First-principles data

crystal  case  theory  remark  result
1 ML H(fcc)/Ru(0001)  Hf atom (in a molecule with no bond to the surface; bonded to 3 N and 5 C) of intact adsorbed HfCp(NMe2)3, surface coverage 0.99 nm⁻²  r2SCAN+rVV10  at best metastable, as a reacted form is lower  shortest bond length Hf-N 2.05 Å; longest bond length Hf-N 2.07 Å; shortest bond length Hf-C 2.48 Å; longest bond length Hf-C 2.54 Å; height above the adsorbate-free surface's top heavy atom 4.6 Å
(2×1)-reconstructed Ge(100) surface with each dimer atom capped by one Cl  Hf atom (in C8H24HfN4; bonded to 4 N, and to Cl of the surface) of reacted Hf(NMe2)4 (turned into C8H24ClHfN4 (with Cl from the slab, on Ge)), surface coverage 0.78 nm⁻²  r2SCAN+rVV10  other products may be lower  shortest bond length Hf-N 1.99 Å; longest bond length Hf-N 2.46 Å; bond length Hf-Cl (to the surface) 2.56 Å; height above the adsorbate-free surface's top heavy atom 1.9 Å